Simulation summary

indium zinc oxide (amorphous, 1 In per 1 Zn), O atom (neighbours Zn at 1.95 Å (which has 4 O), In at 2.09 Å (5 O), In at 2.16 Å (6 O), In at 2.23 Å (5 O); 2.56 Å from the defect) at an O vacancy holding one H (charge +1; as H on metal; the missing O was bonded to 3 In and 1 Zn; nearest metals Zn at 1.8 Å, In at 2.2 Å, In at 2.3 Å, In at 2.8 Å and In at 2.9 Å) by r²SCAN (remark: such values missed their lab check; a learned potential made the glass) → C_Q(¹⁷O) -1.77 MHz, electric-field-gradient (EFG) asymmetry η 0.83
amorphous SiO2 with 4.1 OH per nm², reaction (O)2Zr(C5H5)(NMe2)* + H2O → (O)2Zr(C5H5)(OH)* + HNMe2 (co-reactant's ligand exchange; following O-H* + ZrCp(NMe2)3 → O-Zr(C5H5)(NMe2)2* + HNMe2 and then O-H* + O-Zr(C5H5)(NMe2)2* → (O)2Zr(C5H5)(NMe2)* + HNMe2; the grafted Zr is bonded to two O of the surface), 1.45 nm² cell by r2SCAN+rVV10 (remark: one patch of a glass that a learned potential made; the reference surface relaxed to a lower form) → zero-point correction to the barrier height measured from the adsorbed reactants -0.05 eV, ΔZPE (separated reactants → transition state) 0.02 eV, ZPE contribution to the adsorption energy of the intact reactant 0.06 eV, zero-point vibrational energy (ZPVE) correction to the energy of reaction, from separated reactants to separated products 0.06 eV
gas-phase dissociation Mn(CF3)(CO)4⁺ → Mn(CF3)(CO)3⁺ (rearranged) + CO by ωB97M-V//ωB97X-D3(BJ) (remark: not checked against measurements; far from the other functionals; a ground state's spin is unsure) → ΔE_diss(0 K) 0.12 eV
amorphous Ga-Zn oxide (Ga:Zn = 5:1), Ga atom (bonded to 4 O; to 5 O without the defect; 2.33 Å from the defect) at an O vacancy (charge +2; the missing O was bonded to 3 Ga; nearest metals Ga at 2.2 Å, Ga at 2.3 Å, Ga at 2.4 Å, Ga at 2.9 Å and Ga at 3.3 Å) by r²SCAN (remark: not checked against measurements; a learned potential made the glass; without the cell's charged background, about 0.2 eV higher per unit of positive charge; with the core hole its sign may differ) → initial-state ΔBE(Ga 1s) vs. the Ga mean in the defect-free film 0.58 eV, defect-induced initial-state shift in the Ga 1s binding energy of the same atom 0.65 eV
La₂Si₂O₇ glass, reaction La-O + H2 → La-H + H-O of one molecule with one La-O bond, for a single typical 2.53 Å bond, target La 8-fold coordinated by O, leaving O 4-fold by La at 93°, 103° and 111° to the bond by rev-vdW-DF2 on r2SCAN+rVV10 geometries (remark: barely checked against measurements; a learned potential made the glass; other bonds change too; probably about 0.2 eV too low, to judge by coupled cluster on molecules; the search is unsure in glasses with a metal; counted from a lower form of the glass) → transition state energy E_TS (referenced to the free gas and pristine glass) 2.14 eV
initial complex of InF₃ with BBr₃ on the gas-phase ligand-exchange pathway to InBrF₂ + BBr₂F, total electron spin 0 by PBE0-D3(BJ)//ωB97X-D3(BJ) (remark: not checked against measurements) → H_rel (298 K, separated reactants as zero) -44.1 kJ mol⁻¹
hexagonal La₂O₃ (P3̄m1), Mn(La) defect, charge +2, spin 1, about C3v symmetry, nucleus: O with 1 Mn at 1.68 Å and 3 La at 2.72 to 2.85 Å, 1.68 Å from the atom with the most spin, mean of 3 alike by DD-PBE0 on HSE06 geometries → ¹⁷O Fermi contact term -3.62 MHz, uniaxial hyperfine constant b of the oxygen-17 nucleus (A∥ = a + 2b) -9.85 MHz, ¹⁷O quadrupole coupling constant -4.38 MHz, net spin within the atom's Voronoi cell 0.040 electrons
clean adatom-covered Si(111)-(2×2) surface, reaction H2S(g) → SH* + H* (dissociative adsorption; SH goes to the Si adatom and H to the Si rest atom) at an adatom and the nearest rest atom (bare Si and bare Si), A = 1.54 nm² per surface cell by transition-state theory on rev-vdW-DF2//r2SCAN+rVV10 (remark: r2SCAN+rVV10 missed its lab check on barriers) → base-10 logarithm of the per-site rate (s⁻¹, per free site) of barrier crossing from the gas at 1 Torr and 400 °C 4.3, base-10 logarithm of the per-site rate (s⁻¹, per free site) of barrier crossing from the gas at 1 Torr and 600 °C 3.8, base-10 logarithm of the per-site rate (s⁻¹, per free site) of barrier crossing from the gas at 1 Torr and 800 °C 3.6, base-10 logarithm of the per-site rate (s⁻¹, per free site) of barrier crossing from the gas at 1 Torr and 1000 °C 3.4
gas-phase reaction WO(OH)Cl₃ + H₂O → WO(OH)₂Cl₂ + HCl by CCSD(T)//ωB97X-D3(BJ) (remark: the same calculation in ωB97M-V missed its lab check on transition metals' reaction enthalpies) → enthalpy change of the reaction at 298 K -5.9 kJ mol⁻¹
the reaction N2H4* → NH2NH* + H* on Ru(10-15) precovered with 1.8 PhEt per nm², 1.69 nm² cell, PhEt: ethylbenzene by RPBE//rev-vdW-DF2 (remark: any barrier to entering the layer is left out) → E_TS relative to the gas-phase reactant 0.02 eV
individual Ir adatom at the Ag(111) B-step with triangular microfacets by transition-state theory on RPBE with r2SCAN+rVV10's prefactor (remark: the same calculation in r2SCAN+rVV10 missed its lab check on barriers; the adatom is metastable, as it's lower once it enters or rearranges the surface; functionals disagree on its spin; the prefactor is assumed, and may be tenfold off; only a scale, as the barrier is under 3 kT) → k_ex,down per path (T = 25 °C) 1.3e+11 s⁻¹, k_ex,down per path (T = 100 °C) 2e+11 s⁻¹, k_ex,down per path (T = 250 °C) 3.3e+11 s⁻¹, k_ex,down per path (T = 400 °C) 4.4e+11 s⁻¹
(0001)-oriented α-Al₂O₃ with a hydroxylated surface (15.3 bridging OH sites/nm²), ordered monolayer of the silanetriol C6H7F9O3Si (O-H* + R-Si(OH)3 → O-Si(OH)2R* + H2O, R = 1H,1H,2H,2H-perfluorohexyl), molecular coverage 3.41 nm⁻², 2 per periodic cell by rev-vdW-DF2 (remark: this kind of calculation missed its lab check; such tilts were far too large; the silanes aren't cross-linked) → average angle between the molecular tails and the surface normal 27 °
O-site N with added H close to the a-HfO₂/a-InGaZn₄O₇ interface, in the amorphous InGaZn₄O₇, 2.7 Å away from interface 1 by HISS (remark: one site in one model; shallow levels aren't counted; the passivant doesn't stay bonded at the defect; includes a wider rearrangement of the stack; a more oxidized form may be more stable; its depth differs with its charge) → thermodynamically stable charge state with E_F at the valence band maximum of amorphous InGaZn₄O₇ 6 e
C_S + C_S defect pair, side by side in one S plane, in free-standing 1L 2H-WS₂ by dielectric-dependent range-separated hybrid r2SCAN (remark: a charge is only barely stable) → thermodynamically stable charge state with the Fermi level at mid-gap 0.00 e, most positive stable charge state 1 e, smallest stable q (signed) -2 e
uncovered (111) face of CoSi₂ with a terminal silicon–cobalt–silicon trilayer, surface Si atom (bonded to 3 Co and 2 Si, and to Cl of the adsorbate; level with the adsorbate-free surface's top heavy atom) beside reacted GaCl3 (split into Cl2Ga (on Co and Si) and Cl (on Co and Si)), adsorbed at an areal density of 0.91/nm² by r2SCAN ΔSCF on r2SCAN+rVV10 geometries (remark: its lab check passed, but had no case like this; other products may be lower) → Si 2p3/2 core-level binding energy relative to E_F (calibrated against one experimental peak) 99.67 eV, Si 2p3/2 binding energy shift relative to the substrate peak 0.29 eV, ΔBE_initial(Si 2p3/2) vs. substrate peak 0.33 eV, final-state component of the Si 2p3/2 CLS (referenced to the substrate line) -0.04 eV
reaction Me-amd* + HI* → HMe-amd* + I* on Cu(111), HMe-amd: N,N'-dimethylacetamidine, Me-amd: N,N'-dimethylacetamidinate by harmonic transition-state theory on r2SCAN+rVV10//rev-vdW-DF2 (remark: the same calculation in rev-vdW-DF2 missed its lab check on barriers; no saddle, as the path falls straight to the products) → base-10 logarithm of the per-site forward rate constant in s⁻¹ at 200 °C and unit coverages 12.5, base-10 logarithm of the per-site forward rate constant in s⁻¹ at 300 °C and unit coverages 12.5, base-10 logarithm of the per-site forward rate constant in s⁻¹ at 400 °C and unit coverages 12.5, base-10 logarithm of the per-site reverse rate constant in s⁻¹ at 300 °C and unit coverages -0.6
HCO on F/Ir(211) at an F precoverage of 12.8 atoms/nm², in-plane cell area 1.09 nm² by optB88-vdW//rev-vdW-DF2 (remark: the same calculation in rev-vdW-DF2 missed its lab check on clean surfaces; the layer rearranges into a higher form than its reference, and a lower one may exist) → ΔE_f (vs. CH₄(g), H₂O(g), H₂(g)) 1.80 eV, E_ads − E_ads(clean surface), positive if weaker 1.19 eV
rearranged bare C54-TiSi₂(001) carrying 30.6 adsorbed F per nm², surface area of 1.57 nm² per cell by r2SCAN+rVV10 (remark: a rebuilt layer, which a real surface needn't reach) → mean Bader charge of lifted surface Ti bonded to 6 F from the added atoms, before modification 1.23 e, post-modification mean Bader charge, lifted surface Ti bonded to 6 added F 2.48 e
zinc blende GaAs (F4̄3m), (Si(Ga)–V(As)) defect complex, charge +1, spin 1/2, about Cs symmetry, nucleus: Ga with 4 As at 2.44 to 2.49 Å, 4.04 Å from the atom with the most spin, mean of 2 alike by HSE (remark: this charge is never the stable one) → net spin within the atom's Voronoi cell 0.027 electrons, integrated s spin density inside the atomic PAW sphere 0.005 electrons, integrated p spin density inside the atomic PAW sphere 0.018 electrons, d-orbital spin population in the atom's PAW sphere 0.003 electrons
silicon vacancy close to the Si(001)/Al₂O₃ interface, depth 4.6 Å into Si measured from interface 1, the upper Si(001) face facing Al₂O₃, site bonded to 4 Si, Fermi energy at the Si VBM, μ_Si referenced to Si by HSE (remark: one site in one model; a nearby site is lower; a lower state of another sort isn't counted; not checked against measurements) → E_f (q = +2) 3.61 eV
bare InP(110), C atom (bonded to 3 H and N; one of 8 alike) of intact adsorbed Hf(NMe2)4, coverage 0.68 per nm² by HSE06 ΔSCF on r2SCAN+rVV10 geometries (remark: its lab check passed, but had no case like this) → C 1s binding energy (referenced to the vacuum level of the adsorbate-free surface, calibrated to one measured line) 290.39 eV
CH₃OH(ads) → CH₂OH(ads) + H(ads) on acetylacetonate-covered Rh(211) (1.7 ligands/nm²), 1.78 nm² cell, acac: acetylacetonate by RPBE//rev-vdW-DF2 (remark: the barrier may be too high, as the path starts above the reactants' lowest state; the clean surface's cell may differ in width) → ΔE_a,app (covered − clean), with gas-phase reference states -0.11 eV
a free-standing (101) film of 6 cation layers cut from tetragonal (P42/nmc) Hf0.5Zr0.5O2, indexed on a 3.6 × 3.6 × 5.2 Å cell, Hf and Zr in alternate planes, with 2 H2O taken up on each face, doped with 2 Gd for Hf and 1 O vacancy per 45 Å² cell, dopants in the middle layers by LDA on r2SCAN+rVV10 geometries (remark: not checked against measurements; sensitive to the arrangement of H; its sign can depend on which middle layer the dopants took) → doping-induced change in the vacuum-level step (face with the higher undoped vacuum level minus face with the lower) 0.25 eV
Al₂SSe₂ quintuple layer of α-In₂Se₃ type (Se-Al-Se-Al-S from the top), polar structure (tetrahedral metal below), homogeneous polarization reversal with the lattice held fixed by r²SCAN (remark: not checked against measurements) → forward switching barrier from the polar form 163.11 meV per 5-atom cell, energy barrier for back-switching from the reversed polarization 107.43 meV per 5-atom cell